Computed values

Compound & Symmetry & System & Method & Remark & E$_{form}$ [eV] \\
\hline
Ca2TaIr4Si3 & P-4m2 & neutral Si-on-Ir antisite (site 1 of 3), 30-atom cell, from the pure elements & SevenNet-l3i5 (machine-learned potential) & - & 1.5 \\
Sr2AuBi & P4/mmm & neutral Sr vacancy, 32-atom cell, from the pure elements & DFT (PBEsol) & - & 2.3 \\
Pt$_2$BiSe$_3$ & R$\bar{3}$m & point defect $\mathrm{V_{Pt}}^{×}$ (6-fold site), 48-atom supercell, elemental reference states & DFT (r2SCAN) & doubtful: it includes the strain energy of another functional's geometry & 1.1 \\
MoPt2SiGe2 & Pmc21 & neutral Ge vacancy (next to 2 Ge, 1 Mo and 5 Pt), 24-atom cell, from the pure elements & optB88-vdW & doubtful: it includes the strain energy of another functional's geometry & 1.5 \\